When the gas-phase dissociative electron attachment e⁻ + BH2(OMe) → BH(OMe)⁻ + H is calculated with r2SCAN-D4//ωB97X-D3(BJ) (remark: not checked against measurements), the 0 K thermochemical threshold energy is 4.27 eV.

When a free-standing 1.05 nm thick (110) film of RhAl [Pm-3m] (5 atomic layers) is calculated with r2SCAN meta-GGA, the relaxed interlayer spacing d_1,2 (layers numbered from the top) is 2.099 Å, the relaxed interlayer spacing d_2,3 (layers numbered from the top) is 2.097 Å and the relaxed interlayer spacing d_3,4 (layers numbered from the top) is 2.097 Å.

We ran HSE06 on r2SCAN geometries on a Zn atom (bonded to 5 O; to 4 O without the defect; 2.53 Å from the defect) at interstitial H (charge +1; as a hydroxyl; nearest metals Zn at 2.4 Å, Zn at 2.5 Å, In at 2.6 Å, In at 2.8 Å and Ga at 3.3 Å) in a-InGaZnO₄ obtained at a quenching rate of 3 K ps⁻¹ (remark: such values missed their lab check; a learned potential made the glass; the sign means little, as η is near 1) and found that its ⁶⁷Zn quadrupolar coupling constant C_Q is -5.3 MHz.

We ran r2SCAN-D4//ωB97X-D3(BJ) on the gas-phase dissociative ionization e⁻ + TaF4(NHtBu) → TaF3(NHtBu) + F⁺ + 2 e⁻ (remark: not checked against measurements) and found that its 0 K thermochemical threshold energy is 23.76 eV.

When the fcc Cu(111) / 3 atomic planes of N-terminated rock-salt TiN(111) / hcp Ru(0001) junction (stacking sequence from the bottom, 13:9:12 surface-cell match, coherency strain at most 2.5%, relative azimuthal rotation of close-packed rows between neighbours 14° then 30°) is calculated with RPBE (remark: the same calculation in r2SCAN missed its lab check; an idealized interface), the work of adhesion of the interface between the lower Cu and the TiN layer is 1.23 J m⁻² and the adhesion energy between the TiN and the upper Ru is 4.10 J m⁻².

We ran HSE06+rVV10 on r2SCAN+rVV10 geometries on one Au atom on freestanding single-layer h-BN with an isolated B monovacancy (adsorption geometry, 71-atom sheet under periodic boundary conditions) and found that its highest occupied eigenvalue aligned to the electrostatic vacuum potential on the atom's side is -6.06 eV and its lowest unoccupied eigenvalue aligned to the electrostatic vacuum potential on the atom's side is -3.62 eV.

When the etch step (*Si)2(*SiBr)SiBr + Br2(g) → (*Si)2SiBr2 + *SiBr2 (Br2 breaking the Si-Si dimer bond) on Si(100)-(2×1), with one Br on each dimer atom (1.18 nm² cell) is calculated with HSE06-D3(BJ)//r2SCAN+rVV10 with a ωB97M-V cluster correction (remark: not checked against measurements), the energy of adsorption before the reaction step (negative if bound) is -0.22 eV.

When wurtzite AlN with 8.33% Mg and 8.33% Zr on the cation sublattice ((0001) film, in-plane biaxial strain +2%, a single quasi-random Al₄₀Mg₄Zr₄N₄₈ configuration) is calculated with r2SCAN+rVV10, the average Born effective charge of N perpendicular to the c axis is -2.61 e and the mean BEC of N along c is -2.84 e.

When a single Cu adatom on W(110) with Pb in a quarter of its top layer is calculated with DFT (PBEsol) (remark: not checked against measurements; the added element's arrangement is assumed), the hopping diffusion barrier E_hop along the lowest-barrier direction is 0.870 eV.

When a substitutional Cu impurity at the Ti site (Cu_{Ti}) in antiferrodistortive TiSrO₃ (charge -2, spin 1/2, about C1 symmetry, nucleus: Cu with 6 O at 1.98 to 2.11 Å, part of the defect and with the most spin) is calculated with HSE06 hybrid DFT (remark: transition-metal guests' couplings missed their lab check; much of the isotropic part may be the PAW potential's error; some of the distortion may be the host's own; the orbital term is left out, and may be large), the ⁶³Cu HFC principal component of least magnitude is 369 MHz, the ⁶³Cu hyperfine A-tensor eigenvalue with the second-largest absolute value is -392 MHz, the ⁶³Cu principal hyperfine coupling constant (largest in magnitude) is -656 MHz and the core-polarization contribution to the isotropic hyperfine coupling constant of ⁶³Cu is -246 MHz.

When the gas-phase reaction C₂F₃⁻ → CF₂⁻ + CF (parent molecule: trifluorovinyl radical) is calculated with ωB97M-V//ωB97X-D3(BJ) (remark: not checked against measurements), the reaction energy for dissociation at 0 K is 4.94 eV.

We ran r2SCAN meta-GGA on wurtzite AlN with 8.33% Ca and 8.33% Ti on the cation sublattice ((0001) film, in-plane biaxial strain +2%, a single quasi-random Al₄₀Ca₄Ti₄N₄₈ configuration) (remark: not checked against measurements) and found that its basal-plane static dielectric constant at fixed strain is 9.44 and its static dielectric tensor component ε33 at fixed strain is 11.92.

We ran DFT (PBEsol) on Ga₂O₃ [C2/m, monoclinic] (β-Ga₂O₃ prototype, setting b < c < a, β = 104°, shear in the (100)[001] slip system, other σij = 0) and found that its Cauchy shear stress τ under 21% shear deformation is 14.9 GPa and its Cauchy shear stress τ under 22.8% shear deformation is 15.0 GPa.

We ran HSE06 hybrid DFT on interstitial As in HfO2 [Pca21] (remark: a lower state may be missing; the host's gap may be too narrow; this method missed its lab check) and found that its ε(+1/-1) − Ev is 3.73 eV and its Ec − ε(+1/-1) is 2.35 eV.

We ran r2SCAN (VASP) on Y substituting for In at an intrinsic stacking fault (ISF) on (111) in InSb [F4̄3m, cubic] (defect charge of 0) (remark: not checked against measurements) and found that its ΔE_seg (site adjacent to the fault plane, nearest position, negative = segregation favored) is -0.110 eV and its change in the fault energy per 1% of sites (of the In sites, estimated for a dilute random solution) is -1.8 mJ/m².

We ran PBEsol + Landauer transport on Cl at the Σ7 (111) twist grain boundary in fcc Cu (on Cu sites, solute coverage 0.86 atoms/nm²) (remark: the same calculation in r2SCAN missed its lab check on pure metals' clean boundaries; the solute changed the boundary's structure; may not be converged) and found that its solute contribution to the specific grain boundary resistance is 0.068 fΩ m², its ASR (area-specific resistance) is 0.174 fΩ m², its average reflection probability R is 16.3 % and its Landauer conductance per unit cross-sectional area is 0.9335 ×10¹⁵ S/m².

We ran DFT (PBEsol) on polar orthorhombic (Pca21) ZrO2 with Al on 12.5% of the cation sites and Nb on 12.5% of the cation sites (stress-free, one quasi-random Zr24Al4Nb4O64 cell, uniform polarization reversal with the polar and spacer layers swapping roles) (remark: not checked against measurements) and found that its energy of the switched state relative to the initial state, with the dopant sites unchanged is 6.8 meV per formula unit and its spontaneous polarisation along c, taken as half the switched charge is 37.9 μC/cm2.

We ran r2SCAN ΔSCF on r2SCAN+rVV10 geometries on a Si atom (in ISi; bonded to I, and to 3 Rh of the surface) of reacted SiI4 (split into ISi (on Rh) and 3 × I (on Rh)) on clean Rh(111) (θ = 1.01 nm⁻²) (remark: its lab check passed, but had no case like this; other products may be lower) and found that its Si 2p3/2 core-level binding energy (CLBE, Fermi-level reference, aligned to one measured peak) is 99.37 eV.

When N on O's site in amorphous Ga-Zn oxide (Ga:Zn = 1:2) (at an O site originally bonded to Ga at 1.87 Å, Zn at 1.99 Å, Zn at 2.20 Å, Zn at 2.21 Å) is calculated with r2SCAN meta-GGA (remark: a learned potential made the glass; not checked against measurements, and a related check on crystals missed; a single hole may be bound too weakly; one site in one model; the holes would rather be in the valence band), the effective U of the defect is 0.96 eV.

We ran r2SCAN-D4//ωB97X-D3(BJ) on the gas-phase dissociative ionization e⁻ + Si(O)MeF → SiOF + CH3⁺ + 2 e⁻ (remark: not checked against measurements) and found that its 0 K thermochemical threshold energy is 13.64 eV.

We ran transition-state theory on rev-vdW-DF2//r2SCAN+rVV10 on bis(cyclopentadienyl)dihydridomolybdenum adsorbed on a full inhibitor layer of aniline (bound by aniline → C6H6N* + ½ H2; 2.6 per nm²) on clean Mo(110) (lateral cell area: 1.54 nm²) (remark: not checked against measurements; with estimated vibrations) and found that its activation energy of non-dissociative desorption at 250 °C (Arrhenius) is 0.57 eV, its log10[k_des,mol (s⁻¹)] at 150 °C is 10.2, its log10[k_des,mol (s⁻¹)] at 250 °C is 11.6 and its log10[k_des,mol (s⁻¹)] at 350 °C is 12.4.

We ran rev-vdW-DF2//r2SCAN+rVV10 on the reaction H2O(g) → O(surface) + H2(g) on ruthenium (101̄0) surface, bare before adsorption, with 8.7 × 10¹⁴ O atoms/cm² adsorbed (lateral cell area of 0.92 nm²) (remark: r2SCAN+rVV10 missed its lab check; r2SCAN+rVV10's magnetism here may be an artefact) and found that its mean energy of reaction for building up this coverage from zero is -0.33 eV.

When a vacancy of Al next to a vacancy of O in theta-Al2O3 [C2/m] (charge +2, spin 3/2, on the Al site with 4 O at a mean 1.77 Å and the O site with 3 Al at a mean 1.83 Å, about Cs symmetry, nucleus: O with 3 Al at 1.75 to 1.85 Å, 2.65 Å from the atom with the most spin, mean of 2 alike) is calculated with HSE06 hybrid DFT (remark: the ground state is unsure), the ¹⁷O principal hyperfine coupling constant (smallest in magnitude) is -0.57 MHz, the ¹⁷O A-tensor eigenvalue of intermediate magnitude is -1.06 MHz, the oxygen-17 hyperfine interaction tensor eigenvalue farthest from zero is -5.85 MHz and the core-polarisation term of the isotropic ¹⁷O HFCC is 1.39 MHz.

When dissociation of adsorbed WO₂Cl₂ into WOCl₂* and O* on Si-terminated t-WSi₂(112) (tetragonal) is calculated with harmonic transition-state theory on r2SCAN+rVV10//rev-vdW-DF2 (remark: the same calculation in rev-vdW-DF2 missed its lab check on barriers; an earlier saddle may be higher; it probably has a faster way to split), the log10 kf(200 °C) in s⁻¹ is 0.5, the log10 kf(300 °C) in s⁻¹ is 2.7, the log10 kf(400 °C) in s⁻¹ is 4.2 and the log10 of the reactive sticking probability at 300 °C is 0.0.